crystal	space group	case	functional	remark	result
single lead adatom on suspended monolayer PtS$_{2}$ (1T polytype) without defects	-	where it lands	r²SCAN+rVV10	-	QTAIM charge of Pb 0.90 e; shortest Pb–S distance d$_{min}$ 2.74 angstrom
3C-SiC	-	boron–aluminum complex (B$_\text{C}$–Al$_\text{Si}$), 3C polytype, charge -1, spin 1/2, about C3v symmetry, nucleus: Si with 4 C at 1.86 to 1.90 Å, 4.89 Å from the atom with the most spin, mean of 3 alike	DD-PBE0 on HSE06 geometries	-	Voronoi atomic spin population ρ 0.007 electrons
Si(100)-(2×1):H with one H per dimer atom	-	etch step (*Si)2(*SiH)SiH + H(g) → (*Si)2SiH2 + *SiH• (H• breaking the Si-Si dimer bond; biaxially strained by +2%), 1.23 nm² cell	r²SCAN+rVV10	its k-points omit Γ, so the gap may be too wide	vacuum-aligned HOMO level of the starting slab -5.44 eV; E$_{LUMO}$ (slab, before reaction, vs. vacuum) -3.79 eV
zinc-blende GaAs	F-43m	S on As's site next to a vacancy of Ga, charge 0, spin 1, about Cs symmetry, nucleus: As with 3 Ga at 2.44 to 2.47 Å, 3.61 Å from the atom with the most spin	hybrid DFT (HSE06)	the ground state is unsure; the isotropic part lacks core polarization; in a test radical the isotropic part was over 25% off the all-electron value	⁷⁵As principal hyperfine coupling constant of smallest magnitude 220 MHz; intermediate-magnitude principal value of the ⁷⁵As hyperfine tensor 222 MHz; ⁷⁵As A-tensor principal value A$_{3}$ (ordered by increasing magnitude) 360 MHz
amorphous-phase GeS$_{2}$	-	reaction S-S + HBr → S-Br + H-S of one molecule with one S-S bond, at one 2.06 Å bond picked for a low product, with the attacked S bonded to 1 S and 1 Ge, and the leaving S to 1 S and 1 Ge at an angle of 114° to the bond	r²SCAN+rVV10	barely checked against measurements; a learned potential made the glass; probably about 0.2 eV too low, to judge by coupled cluster on molecules	transition state energy E$_{TS}$ (referenced to the free gas and pristine glass) 1.26 eV; barrier height from the molecule's lowest-energy configuration adjacent to the bond 1.76 eV
zinc-blende SiGe	-	niobium incorporated on the silicon sublattice, an ordered alloy, charge 0, spin 1/2, about D2d symmetry, nucleus: Si with 4 Ge at 2.39 to 2.40 Å, 7.85 Å from the atom with the most spin, mean of 8 alike	hybrid DFT (HSE06)	-	Voronoi atomic spin population ρ 0.000 electrons
InP	-	phosphorus–magnesium complex (P$_\text{In}$–Mg$_\text{In}$), charge 0, spin 1/2, about C1 symmetry, nucleus: P with 3 P at 2.23 to 2.27 Å, part of the defect, 2.64 Å from the atom with the most spin	r²SCAN on HSE06 geometries	the isotropic part lacks core polarization	A$_{iso}$(³¹P) 2189 MHz; ³¹P anisotropic hyperfine coupling constant b (A∥ = a + 2b) 34.2 MHz
tetragonal (P42/nmc) Hf0.75Zr0.25O2 with Gd on 6.25% of the cation sites and compensating vacancies on 1.56% of the O sites	-	stress-free, one quasi-random Hf23Zr7Gd2O63 cell	DFT-PBEsol	not checked against measurements; 4f levels left out	theoretical band gap E$_{g}$ (counting any defect levels) 4.2 eV
Al$_{2}$O$_{3}$-on-Al$_{0.25}$Ga$_{0.75}$N heterostructure with (0001) substrate orientation	-	Al atom (bonded to 1 H at 1.73 Å and 4 N at 1.93 to 1.99 Å; bonded to the added H; 4.2 Å into the Al0.25Ga0.75N from the interface at the N face (000-1) of Al0.25Ga0.75N) at interstitial H (charge -1; 4.8 Å into the Al0.25Ga0.75N from the interface at the N face (000-1) of Al0.25Ga0.75N) in a stack	r²SCAN ΔSCF on HSE06 geometries	atoms' shifts narrowly missed their lab check; one small model of the interface; the glass has partly ordered; the frozen core made Al's shifts 12% off in test molecules	Al 2p CLS vs. the same atom with the defect absent -0.65 eV
hydroxyl-covered wurtzite-type ZnO(0001) bearing 5.6 bridge-bonded OH groups per square nanometer	-	surface Zn atom (bonded to 3 O, and to C of the adsorbate; 1.1 Å below the adsorbate-free surface's top heavy atom) beside intact adsorbed C2H4, coverage 0.92 per nm²	r²SCAN ΔSCF on r²SCAN+rVV10 geometries	the slab has an unscreened polarization field; the slab's own field lowers the top's lines by roughly 0.2 eV against the substrate's; a bond of the surface opens	Zn 2p3/2 BE shift from the substrate signal -0.37 eV; initial-state Zn 2p3/2 chemical shift referenced to the substrate signal -0.11 eV
gas-phase dissociation NbF5(OMe2) → NbF4(OMe2) + F	-	-	PBE0-D3(BJ)//ωB97X-D3(BJ)	not checked against measurements	bond dissociation energy (BDE) at 0 K 5.26 eV
wurtzite GaN co-doped with Ca (16.7% of cation sites) and Zr (16.7% of cation sites)	-	(0001) film at +2% biaxial strain, one quasi-random Ga32Ca8Zr8N48 cell	DFT (r2SCAN)	the same calculation in r2SCAN+rVV10 missed its lab check	ε$_{∞}$,⊥ 6.04; electronic contribution-only relative permittivity ε$_{∞}$,33, 3 ∥ c 6.07